Calculations on NaSrAlH6 (space group F-43m, No. 216) with r2SCAN yield a cell volume per atom of 11.2 Å^3/atom.
Calculations on BaFeP (space group P4/nmm) with r2SCAN+rVV10 yield a single-crystal elastic constant C11 of 87.0 GPa, a single-crystal elastic constant C12 of 6.0 GPa, a single-crystal elastic constant C13 of 17.6 GPa, a single-crystal elastic constant C33 of 42.3 GPa, a single-crystal elastic constant C44 of 5.7 GPa and a single-crystal elastic constant C66 of 41.9 GPa.
Calculations on CsLiVCl6 (space group P312, No. 149) with HSE06 yield a largest sphere-integrated V moment magnitude of 0.96 μB.
With r2SCAN, we obtain for Ca4InGeN2 (space group Amm2) a colour parameter L* of 72, an a* value of 0.00, a b* coordinate in CIELAB colour space of 9 and a C*_ab of 9.
Calculations on RbAcCuO3 (space group C2/m, No. 12) with HSE06 yield a computed energy gap of 3.09 eV.
With r2SCAN, we obtain for SrAgGa2Si (space group Imm2, No. 44) a Sr 4d partial density of states at the Fermi level per eV per Sr atom of 0.24, an Ag 4d partial density of states at the Fermi level per eV per Ag atom of 0.056, a Ga 4s partial density of states at the Fermi level per eV per Ga atom of 0.041, a Ga 4p partial density of states at the Fermi level per eV per Ga atom of 0.21 and a Si 3p partial density of states at the Fermi level per eV per Si atom of 0.21.
With r2SCAN, we obtain for BaZr(IO3)6 (space group P-1, No. 2) a hole eff. mass (16° from [110]) of 10 m_0, a hole effective mass m_h* at 9° from [001] of 18 m_0 and a hole eff. mass (20° from [1−10]) of 23 m_0.
Calculations on FeC4PH12Br4 (space group F-43m, No. 216) with r2SCAN+rVV10 shifted to the HSE06 gap yield a refractive index n (λ → ∞) of 1.72, a high-frequency dielectric constant ε_∞ of 2.96, an index of refraction at 589 nm of 1.78, a ν_d of 14, a photon energy at which the direct absorption coefficient reaches 1 μm⁻¹ of 3.32 eV and a computed blueshift of the absorption onset from the bandgap of 0.05 eV.
Calculations on MgRh2B2 (space group Fddd, No. 70) with r2SCAN yield a cell volume per atom of 13.3 Å^3/atom.
With r2SCAN, we obtain for Ti4SnC2Se (space group P-6m2) a shortest Ti–C distance of 2.15 Å, a shortest Ti–Se distance of 2.61 Å and a shortest Ti–Sn distance of 2.97 Å.
With r2SCAN+rVV10, we obtain for Ba3InBi3 (space group Cmce, No. 64) a c-axis electron effective mass of 0.37 m_0, an electron effective mass along [010] of 0.48 m_0 and an electron effective mass along a of 0.52 m_0.
Calculations on Tl2GeAs2Te6 (space group P-3, No. 147) with r2SCAN+rVV10 yield a ΔH_f of -0.06 eV/atom.